Al3 Ir1 Y3 Zn2 (P6̄2m, #189) by GGA-PBEsol -> electrical resistivity at 300 K 64.7 μΩ·cm